Task: estimate the HISS result for P on Si's site with added H near the interface of SiO2 on Si0.75Ge0.25(001) strained to Si (3.5 Å from interface 1 on the Si$_{0.75}$Ge$_{0.25}$ side) (remark: one site in one model; the passivant doesn't stay bonded at the defect; the same calculation in HSE06 missed its lab check).
Answer: E$_{t}$ − E$_{v}$ (+2/0), Si$_{0.75}$Ge$_{0.25}$ 0.20 eV

Task: estimate the HSE06 result for beryllium substituting for gallium in β-gallia (charge +1, spin 1, on the Ga site with 4 O at a mean 1.84 Å, about C1 symmetry, nucleus: Ga with 4 O at 1.81 to 1.93 Å, 3.37 Å from the atom with the most spin) (remark: a lower, rearranged state exists; the isotropic part lacks core polarization).
Answer: ⁶⁹Ga A-tensor eigenvalue of least magnitude -32.1 MHz, intermediate-magnitude principal value of the ⁶⁹Ga hyperfine tensor -33.1 MHz and largest-magnitude principal value of the ⁶⁹Ga hyperfine tensor -34.3 MHz

Task: estimate the HSE06 + one-dimensional multiphonon theory result for a vacancy–lanthanum defect pair (V$_\text{O}$–La$_\text{Al}$) in sapphire (aluminium oxide) (total magnetization (μB): 1 for q = +1, 0 for q = 0) (remark: other routes probably dominate; such values missed their lab check badly, and real capture can be far faster).
Answer: σ$_{n}$ (direct multiphonon, 300 K, q = +1) 2.8e-19 cm², σ$_{n}$ (direct multiphonon, 150 K, q = +1) 1.4e-19 cm², σ$_{n}$ (direct multiphonon, 450 K, q = +1) 1e-18 cm², nonradiative electron capture coefficient at 300 K, direct multiphonon emission, for a center initially in charge state +1 5.2e-12 cm³/s and activation energy of the electron capture cross-section near 300 K, charge state +1 0.06 eV

Task: estimate the ωB97M-V//ωB97X-D3(BJ) result for gaseous NiOCl2 (remark: the singlet is spin-contaminated, so the true gap may be twice this).
Answer: energy of the singlet relative to the quintet 23.2 kJ/mol